First-principles data

HSE run on substitutional molybdenum on the tungsten sublattice of an unsupported 2H-WS2 monolayer at 4% tensile biaxial strain (remark: not checked against measurements) finished: formation energy when neutral (from bcc Mo and bcc W) = -0.20 eV
RPBE//rev-vdW-DF2 run on surface reaction SiH3Cl* → SiH3* + Cl* over CoSi(100) (Co/Si termination) at a Me-amd coverage of 3.2 per nm², 1.56 nm² cell, Me-amd: N,N'-dimethylacetamidinate (remark: the layer has a lower arrangement that the search missed) finished: energy of the transition state relative to the gas-phase reactant = 1.82 eV
rev-vdW-DF2 run on amorphous InGaZnO4 with 6.9 OH/nm², band of the W-F stretch of F bonded to W (mixed with the W-O stretch of OH bonded to Ga and W; skeletal bend at W bonded to five F and two O; the 3rd highest in wavenumber of 3 such; one mode per cell) at the reacting site before the step O-WF5* + H2O → O-WF4(OH)* + HF (earlier: WF6 binds at O-H and loses F as HF), in-plane cell area of 1.2 nm² (remark: such values missed their lab check in r2SCAN+rVV10; one small patch, and a learned potential made the glass) finished: harmonic wavenumber = 468 cm-1
r²SCAN run on N_O with added H near the a-Al2O3/a-In3GaZn2O8 interface, depth in a-In3GaZn2O8 = 2.4 Å, relative to interface 1 (remark: one site in one model; the glass itself may hold the carrier; the passivant doesn't stay bonded at the defect; includes a wider rearrangement of the stack; its depth differs with its charge; the same calculation in HSE06 missed its lab check) finished: transition level above valence band of amorphous In3GaZn2O8 (+6/+5) = 0.23 eV, transition level above valence band of amorphous In3GaZn2O8 (+5/0) = 0.62 eV
PBE0-D3(BJ)//ωB97X-D3(BJ) run on encounter complex in the gas-phase protolytic reaction of TaBr5 with H2O2 yielding Ta(OOH)Br4 and HBr, in the singlet electronic state (remark: not checked against measurements) finished: enthalpy at 298 K relative to the separated reactants = -62.2 kJ/mol
DD-RSH-CAM run on ZrSiO4 (space group I41/amd), K on Si's site finished: distance from the K atom to its nearest neighbour, O (charge +3) = 2.29 Å, displacement of the K atom from the lattice site (charge +3) = 1.43 Å, distance from the K atom to its nearest neighbour, O (charge +2) = 2.29 Å, displacement of the K atom from the lattice site (charge +2) = 1.39 Å, distance from the K atom to its nearest neighbour, O (charge +1) = 2.27 Å, displacement of the K atom from the lattice site (charge +1) = 1.26 Å
ωB97X-D3(BJ) run on gaseous Ti(N(CH3)2)(NH2NH)Cl2 finished: dipole moment = 4.71 D
r²SCAN run on monoclinic Ga2O3, Pb_Ga, Ga site (6 × O, 1.94–2.07 Å), q = -1 (remark: such values missed their lab check, which had only other elements) finished: initial-state Ga 2p binding-energy shift from the perfect crystal (mean over 2 atoms 3.1 Å from the defect's centre) = -0.43 eV, initial-state Ga 2p binding-energy shift from the perfect crystal (mean over 2 atoms 3.2 Å from the defect's centre) = -0.27 eV, initial-state Ga 2p binding-energy shift from the perfect crystal (mean over 2 atoms 3.3 Å from the defect's centre, the lower in value of 2 sorts there) = -0.39 eV, initial-state Ga 2p binding-energy shift from the perfect crystal (one atom 3.3 Å from the defect's centre, the higher in value of 2 sorts there) = -0.28 eV, initial-state Ga 2p binding-energy shift from the perfect crystal (one atom 3.4 Å from the defect's centre) = -0.44 eV